DFT results

According to r2SCAN+U, NaCo₄O₅ in Pm, No. 6 has a largest atomic moment of 2.59 μB and a magnetisation of 0.00 T.